Computed values

formula & symmetry & theory & result \\
\hline
ScHf₄C₃N₂ & R-3m, #166 & DFT (r2SCAN) & interband ε2 (3 eV) 8.5; interband ε2 (5 eV) 8.0 \\
La4Ni13C4 & Cmmm & DFT (r2SCAN) & interband ε2 (0.5 eV) 67; interband ε2 (0.75 eV) 39; interband ε2 (1 eV) 29; interband ε2 (1.25 eV) 24; interband ε2 (1.5 eV) 22; interband ε2 (2 eV) 19 \\
Y2Rh & Pnma & DFT (r2SCAN) & interband ε2 (3 eV) 13; interband ε2 (5 eV) 6.8 \\
LiCd₃ & P6₃/mmc, #194 & DFT (r2SCAN) & interband ε2 (0.5 eV) 51; interband ε2 (0.75 eV) 32; interband ε2 (1 eV) 40; interband ε2 (1.25 eV) 39; interband ε2 (1.5 eV) 45; interband ε2 (2 eV) 18 \\
MgNiAl & Pnma & DFT (r2SCAN) & interband ε2 (0.5 eV) 88; interband ε2 (0.75 eV) 48; interband ε2 (1 eV) 42; interband ε2 (1.25 eV) 28; interband ε2 (1.5 eV) 22; interband ε2 (2 eV) 17 \\
Sr₂Pt₄Zn₃In & P-4m2, #115 & DFT (r2SCAN) & interband ε2 (3 eV) 8.4; interband ε2 (5 eV) 5.1 \\
HfZr₂Pt₂ & P4/mbm, #127 & DFT (r2SCAN) & interband ε2 (0.5 eV) 81; interband ε2 (0.75 eV) 57; interband ε2 (1 eV) 44; interband ε2 (1.25 eV) 41; interband ε2 (1.5 eV) 31; interband ε2 (2 eV) 22 \\
NbBS & R-3m, #166 & r²SCAN+rVV10 & interband ε2 (0.5 eV) 28; interband ε2 (0.75 eV) 29; interband ε2 (1 eV) 18; interband ε2 (1.25 eV) 9.5; interband ε2 (1.5 eV) 8.0; interband ε2 (2 eV) 10 \\
Ti₂Ir₃Zn₂ & C2/m, #12 & DFT (r2SCAN) & interband ε2 (3 eV) 25; interband ε2 (5 eV) 12 \\
Zr₂TiTe₆ & C2/m, #12 & r²SCAN+rVV10 & interband ε2 (0.5 eV) 3.9; interband ε2 (0.75 eV) 14; interband ε2 (1 eV) 21; interband ε2 (1.25 eV) 23; interband ε2 (1.5 eV) 21; interband ε2 (2 eV) 6.9 \\
SrLa₃Zn₄ & P4/mmm, #123 & DFT (r2SCAN) & interband ε2 (3 eV) 6.4; interband ε2 (5 eV) 4.8 \\
ordered Pd₃Sn₀.₇₅Ge₀.₂₅ & P4/mmm, #123 & DFT (r2SCAN) & interband ε2 (3 eV) 13; interband ε2 (5 eV) 5.9 \\